Crystal & Case & Method & Remark & Result \\
\hline
Si(SiH3)3-H + F⁻ (aqueous Si-H cleavage, Si cluster model) & 2 further explicit waters, etchant at 1 mol/L, associative path & PBE0-D3(BJ)/SMD//B3LYP-D4 & this method missed its lab check & activation free energy at 25 °C (largest rise from the reactants or any earlier minimum) 103.0 kJ mol⁻¹; log₁₀(k_TST/s⁻¹) per bond (25 °C, [etchant] = 1 M) -5.3 \\
oxidation of the Si-Si bond in the silicon cluster model Si(SiH3)(OH)2-SiH3 by Br2 in aqueous solution & 3 further explicit waters, etchant at 1 mol/L, one-step oxidation & LC-ωPBE-D3(BJ)/SMD//B3LYP-D4 & this method missed its lab check & activation free energy at 25 °C (largest rise from the reactants or any earlier minimum) 79.1 kJ mol⁻¹; log₁₀(k_TST/s⁻¹) per bond (25 °C, [etchant] = 1 M) -1.1 \\
the aqueous cleavage of the Si-N bond of Si(NH2)F2-NHSiH3 (a cluster model of silicon nitride) by H3PO4 with H3O⁺ & 3 further explicit waters, etchant at 1 mol/L, its parts already together, associative path & ωB97M-V/SMD//B3LYP-D4 & this method missed its lab check; probably overstates the barrier, as another protonated group would leave first; ωB97M-V's Si-N barriers are far below those from measured etch rates & activation free energy at 25 °C (largest rise from the reactants or any earlier minimum) 54.3 kJ mol⁻¹; log10 of the Eyring rate constant per bond (s⁻¹) at 25 °C and 1 M preassociated etchant 3.3 \\
Ga–N bond breaking in GaCl2(H2O)-NHGa(OH)2(H2O) (GaN model cluster) by H2O2(aq) with its O–O bond retained & 3 further explicit waters, etchant at 1 mol/L, a path on which the metal first binds the new group & PBE0-D3(BJ)/SMD//B3LYP-D4 & this method missed its lab check; the metal has fewer neighbors than in many solids, so may react far more easily than its film; the metal may hold too few waters; ωB97M-V's barriers on metals are below measured ones; forms with a further bridge, which can be much lower, were left out & activation free energy at 25 °C (largest rise from the reactants or any earlier minimum) 83.1 kJ mol⁻¹; log₁₀(k_TST/s⁻¹) per bond (25 °C, [etchant] = 1 M) -1.8 \\
aqueous oxidation of the Si-H bond of SiH-H on an edge of a ten-atom cage cut from silicon and capped with H, as on a (100) face (a cluster model of silicon) by ClO⁻ & 3 further explicit waters, etchant at 1 mol/L, multistep oxidation & ωB97M-V/SMD//B3LYP-D4 & this method missed its lab check; only the oxidant's O transfer was searched, and its Cl transfer may be much faster & activation free energy at 25 °C (largest rise from the reactants or any earlier minimum) 94.5 kJ mol⁻¹; log₁₀(k_TST/s⁻¹) per bond (25 °C, [etchant] = 1 M) -3.8; log10 of the bimolecular Eyring rate constant per bond (L mol⁻¹ s⁻¹, 25 °C, dilute limit) -3.8 \\
SiF3-N(SiH3)2 + H3PO4 reaction in water (Si–N bond breaking, silicon nitride cluster model) & no further explicit waters, etchant at 1 mol/L, associative path & PBE0-D3(BJ)/SMD//B3LYP-D4 & this method missed its lab check; ωB97M-V's Si-N barriers are far below those from measured etch rates & activation free energy at 25 °C (largest rise from the reactants or any earlier minimum) 37.7 kJ mol⁻¹; log₁₀(k_TST/s⁻¹) per bond (25 °C, [etchant] = 1 M) 6.2 \\
wet HF + H3O⁺ etching of the Si–O bond in SiF2–O of the cyclic strained-SiO2 model SiF2O(SiH2O), aqueous & 3 further explicit waters, etchant at 1 mol/L, its parts already together, associative path & LC-ωPBE-D3(BJ)/SMD//B3LYP-D4 & this method missed its lab check; rough, as its top isn't a saddle & activation free energy at 25 °C (largest rise from the reactants or any earlier minimum) 37.6 kJ mol⁻¹; log10 of the Eyring rate constant per bond (s⁻¹) at 25 °C and 1 M preassociated etchant 6.2 \\
the aqueous cleavage of the Si-O bond of Si(NH2)3-OSiH3 (a cluster model of silicon oxynitride) by HO2⁻ (keeping its O-O bond) & 3 further explicit waters, etchant at 1 mol/L, associative path & LC-ωPBE-D3(BJ)/SMD//B3LYP-D4 & this method missed its lab check; probably overstates the barrier, as another protonated group would leave first & activation free energy at 25 °C (largest rise from the reactants or any earlier minimum) 69.2 kJ mol⁻¹; log₁₀(k_TST/s⁻¹) per bond (25 °C, [etchant] = 1 M) 0.7 \\
the aqueous cleavage of the Si-Ge bond of Si(OH)3-GeH3 (a cluster model of SiGe) by water (helped by H3PO4) & 3 further explicit waters, etchant at 1 mol/L, associative path & ωB97M-V/C-PCM//B3LYP-D4 & this method missed its lab check; ωB97M-V's barriers for Ge and SiGe are far above those from measured etch rates & activation free energy at 25 °C (largest rise from the reactants or any earlier minimum) 86.7 kJ mol⁻¹; log₁₀(k_TST/s⁻¹) per bond (25 °C, [etchant] = 1 M) -2.4 \\
aqueous Cd–S oxidation reaction between H2O2 and the Cd(OH)(H2O)2–SH molecular cluster model of CdS & 3 further explicit waters, etchant at 1 mol/L, a second alternative to the lowest path found, multistep oxidation & r2SCAN-D4/SMD//B3LYP-D4 & this method missed its lab check; a structure keeps a stray imaginary mode; the metal has fewer neighbors than in many solids, so may react far more easily than its film; the metal may hold too few waters; ωB97M-V's barriers on metals are below measured ones & activation free energy at 25 °C (largest rise from the reactants or any earlier minimum) 66.6 kJ mol⁻¹ \\
OH⁻-mediated Si–Ge bond scission in the SiGe model cluster Si(SiH3)2(OH)-GeH3 in water & 3 further explicit waters, etchant at 1 mol/L, associative path & LC-ωPBE-D3(BJ)/SMD//B3LYP-D4 & this method missed its lab check; ωB97M-V's barriers for Ge and SiGe are far above those from measured etch rates & activation free energy at 25 °C (largest rise from the reactants or any earlier minimum) 49.6 kJ mol⁻¹; log₁₀(k_TST/s⁻¹) per bond (25 °C, [etchant] = 1 M) 4.1 \\
the aqueous cleavage of the Si-Ge bond of SiH2(GeH3)-GeH3 (a cluster model of SiGe) by F⁻ & 4 further explicit waters, etchant at 1 mol/L, associative path & ωB97M-V/SMD//B3LYP-D4 & this method missed its lab check; ωB97M-V's barriers for Ge and SiGe are far above those from measured etch rates & activation free energy at 25 °C (largest rise from the reactants or any earlier minimum) 78.1 kJ mol⁻¹; log₁₀(k_TST/s⁻¹) per bond (25 °C, [etchant] = 1 M) -0.9; log10 of the bimolecular Eyring rate constant per bond (L mol⁻¹ s⁻¹, 25 °C, dilute limit) -0.9 \\
the aqueous cleavage of the Si-N bond of Si(OPO(OH)2)(OH)2-NHSiH3 (a cluster model of nitride in phosphoric acid) by two HF & 3 further explicit waters, etchant at 1 mol/L, its parts already together, an alternative to the lowest path found, associative path & PBE0-D3(BJ)/SMD//B3LYP-D4 & this method missed its lab check; ωB97M-V's Si-N barriers are far below those from measured etch rates & activation free energy at 25 °C (largest rise from the reactants or any earlier minimum) 31.6 kJ mol⁻¹ \\
HF2⁻-induced Si–Si cleavage of SiH(SiH3)2-SiH3 in water (cluster model for Si) & no further explicit waters, etchant at 1 mol/L, an alternative to the lowest path found, associative path & DLPNO-CCSD(T)/CBS//B3LYP-D4 plus ωB97M-V/SMD solvation & this method missed its lab check; with so few waters the barrier may be far off & activation free energy at 25 °C (largest rise from the reactants or any earlier minimum) 98.0 kJ mol⁻¹ \\
aqueous cleavage of the Si-C bond of Si(OH)2F-CH2SiH3 (a cluster model of SiC or SiCO) by water (helped by NH3) & 3 further explicit waters, etchant at 1 mol/L, associative path & ωB97M-V/C-PCM//B3LYP-D4 & this method missed its lab check & activation free energy at 25 °C (largest rise from the reactants or any earlier minimum) 130.1 kJ mol⁻¹; log₁₀(k_TST/s⁻¹) per bond (25 °C, [etchant] = 1 M) -10.0 \\
OH⁻-induced Si–H bond rupture in Si(SiH3)3-H (a molecular model of silicon) in aqueous media & 2 further explicit waters, etchant at 1 mol/L, associative path & PBE0-D3(BJ)/SMD//B3LYP-D4 & this method missed its lab check & activation free energy at 25 °C (largest rise from the reactants or any earlier minimum) 62.1 kJ mol⁻¹; log₁₀(k_TST/s⁻¹) per bond (25 °C, [etchant] = 1 M) 1.9 \\
cleavage of the V–O bond by HF in water for the VO(OH)2-OVO(OH)2 cluster model of V2O5 & 3 further explicit waters, etchant at 1 mol/L, an alternative to the lowest path found, a path on which the metal first binds the new group & PBE0-D3(BJ)/SMD//B3LYP-D4 & this method missed its lab check; the metal has fewer neighbors than in many solids, so may react far more easily than its film; the metal may hold too few waters; ωB97M-V's barriers on metals are below measured ones; forms with a further bridge, which can be much lower, were left out & activation free energy at 25 °C (largest rise from the reactants or any earlier minimum) 63.4 kJ mol⁻¹ \\
the aqueous cleavage of the Ge-Si bond of Ge(SiH3)(OH)F-SiH3 (a cluster model of SiGe) by F⁻ & 3 further explicit waters, etchant at 1 mol/L, associative path & r2SCAN-D4/SMD//B3LYP-D4 & this method missed its lab check; B3LYP-D4 and ωB97M-V disagree, so the saddle may be misplaced; ωB97M-V's barriers for Ge and SiGe are far above those from measured etch rates & activation free energy at 25 °C (largest rise from the reactants or any earlier minimum) 127.0 kJ mol⁻¹; log₁₀(k_TST/s⁻¹) per bond (25 °C, [etchant] = 1 M) -9.5 \\
the aqueous cleavage of the Ge-N bond of GeF3-NH2 (a cluster model of the oxidised surface of a nitride of Ge) by HCl & 3 further explicit waters, etchant at 1 mol/L, its parts already together, associative path & LC-ωPBE-D3(BJ)/SMD//B3LYP-D4 & this method missed its lab check & activation free energy at 25 °C (largest rise from the reactants or any earlier minimum) 87.7 kJ mol⁻¹; log10 of the Eyring rate constant per bond (s⁻¹) at 25 °C and 1 M preassociated etchant -2.6 \\
H3PO4-promoted aqueous hydrolysis of Si(OH)3-H at the Si-H bond & 3 further explicit waters, etchant at 1 mol/L, associative path & LC-ωPBE-D3(BJ)/SMD//B3LYP-D4 & this method missed its lab check & activation free energy at 25 °C (largest rise from the reactants or any earlier minimum) 100.6 kJ mol⁻¹; log₁₀(k_TST/s⁻¹) per bond (25 °C, [etchant] = 1 M) -4.8 \\
aqueous cleavage of the Si-F bond of Si(SiH3)3-F (a cluster model of silicon after a halogen's etch) by HO2⁻ (keeping its O-O bond) & 3 further explicit waters, etchant at 1 mol/L, associative path & DLPNO-CCSD(T)/CBS//B3LYP-D4 plus ωB97M-V/SMD solvation & this method missed its lab check; another of the molecules may react from a side branch more easily & activation free energy at 25 °C (largest rise from the reactants or any earlier minimum) 40.2 kJ mol⁻¹ \\
cleavage of the Si–N bond by HF in water for the Si(OH)3-N(CH3)SiH3 cluster model of SiCN & 3 further explicit waters, etchant at 1 mol/L, associative path & ωB97M-V/C-PCM//B3LYP-D4 & this method missed its lab check; ωB97M-V's Si-N barriers are far below those from measured etch rates & activation free energy at 25 °C (largest rise from the reactants or any earlier minimum) 38.1 kJ mol⁻¹; log₁₀(k_TST/s⁻¹) per bond (25 °C, [etchant] = 1 M) 6.1 \\
the aqueous cleavage of the Hf-O bond of Hf(OH)3-OAl(OH)2(H2O) (a cluster model of doped or mixed HfO2) by HCl & 3 further explicit waters, etchant at 1 mol/L, its parts already together, an alternative to the lowest path found, a path on which the metal first binds the new group & r2SCAN-D4/SMD//B3LYP-D4 & this method missed its lab check; the metal has fewer neighbors than in many solids, so may react far more easily than its film; the metal may hold too few waters; ωB97M-V's barriers on metals are below measured ones; forms with a further bridge, which can be much lower, were left out & activation free energy at 25 °C (largest rise from the reactants or any earlier minimum) 53.9 kJ mol⁻¹ \\
aqueous Ge–Si hydrolysis (cluster: GeH(SiH3)2-SiH3, model for: SiGe, reagent: H2O, assisting species: NH3) & 3 further explicit waters, etchant at 1 mol/L, direct path with no adduct & LC-ωPBE-D3(BJ)/SMD//B3LYP-D4 & this method missed its lab check; ωB97M-V's barriers for Ge and SiGe are far above those from measured etch rates & activation free energy at 25 °C (largest rise from the reactants or any earlier minimum) 188.0 kJ mol⁻¹; log₁₀(k_TST/s⁻¹) per bond (25 °C, [etchant] = 1 M) -20.1 \\
water attack on cluster-modeled SiO2 (Si(OSiH3)F2-OSiH3) with Si-O bond rupture in aqueous solution & no further explicit waters, etchant at 1 mol/L, an alternative to the lowest path found, associative path & LC-ωPBE-D3(BJ)/SMD//B3LYP-D4 & this method missed its lab check & activation free energy at 25 °C (largest rise from the reactants or any earlier minimum) 125.4 kJ mol⁻¹ \\
aqueous Hf–N bond cleavage by H2O in Hf(OH)3-NH2 (oxidized Hf nitride surface cluster) & 3 further explicit waters, in pure water, hydrolysis & r2SCAN-D4/SMD//B3LYP-D4 & this method missed its lab check; the metal has fewer neighbors than in many solids, so may react far more easily than its film; the metal may hold too few waters; ωB97M-V's barriers on metals are below measured ones & activation free energy at 25 °C (largest rise from the reactants or any earlier minimum) 46.7 kJ mol⁻¹; common logarithm of the transition-state theory (TST) rate per bond per second in pure water at 25 °C 4.6 \\
the aqueous cleavage of the Ge-O bond of Ge(OH)3-OGe(OH)3 (a cluster model of GeO2) by water & 1 further explicit water, in pure water, an alternative to the lowest path found, associative path & ωB97M-V/SMD//B3LYP-D4 & this method missed its lab check & activation free energy at 25 °C (largest rise from the reactants or any earlier minimum) 72.4 kJ mol⁻¹ \\
the aqueous oxidation of the Si-C bond of Si(OH)2F-CH2SiH3 (a cluster model of SiC or SiCO) by H2O2 with F⁻ & 3 further explicit waters, etchant at 1 mol/L, its parts already together, multistep oxidation & LC-ωPBE-D3(BJ)/SMD//B3LYP-D4 & this method missed its lab check & activation free energy at 25 °C (largest rise from the reactants or any earlier minimum) 167.1 kJ mol⁻¹; log10 of the Eyring rate constant per bond (s⁻¹) at 25 °C and 1 M preassociated etchant -16.5 \\
water attack on cluster-modeled AlAs (Al(OH)2(H2O)-AsH2) with Al-As bond rupture in aqueous solution & 3 further explicit waters, in pure water, hydrolysis & PBE0-D3(BJ)/SMD//B3LYP-D4 & this method missed its lab check; the metal has fewer neighbors than in many solids, so may react far more easily than its film; the metal may hold too few waters; ωB97M-V's barriers on metals are below measured ones & activation free energy at 25 °C (largest rise from the reactants or any earlier minimum) 42.0 kJ mol⁻¹; common logarithm of the transition-state theory (TST) rate per bond per second in pure water at 25 °C 5.4 \\
Si–C bond cleavage by HF in the low-k organosilicate cluster model Si(OH)3-CH3 in aqueous solution & 1 further explicit water, etchant at 1 mol/L, associative path & LC-ωPBE-D3(BJ)/SMD//B3LYP-D4 & this method missed its lab check & activation free energy at 25 °C (largest rise from the reactants or any earlier minimum) 168.7 kJ mol⁻¹; log₁₀(k_TST/s⁻¹) per bond (25 °C, [etchant] = 1 M) -16.8 \\
water attack on the SiN_x model cluster Si(NH2)2(OH)-NH2 in the aqueous phase with rupture of the Si–N bond & 3 further explicit waters, in pure water, a second alternative to the lowest path found, associative path & DLPNO-CCSD(T)/CBS//B3LYP-D4 plus ωB97M-V/SMD solvation & this method missed its lab check; ωB97M-V's Si-N barriers are far below those from measured etch rates & activation free energy at 25 °C (largest rise from the reactants or any earlier minimum) 71.0 kJ mol⁻¹ \\
the aqueous cleavage of the Si-Si bond of Si(SiH3)F2-SiH3 (a cluster model of silicon) by HF2⁻ & no further explicit waters, etchant at 1 mol/L, associative path & PBE0-D3(BJ)/SMD//B3LYP-D4 & this method missed its lab check; with so few waters the barrier may be far off & activation free energy at 25 °C (largest rise from the reactants or any earlier minimum) 58.3 kJ mol⁻¹; log₁₀(k_TST/s⁻¹) per bond (25 °C, [etchant] = 1 M) 2.6 \\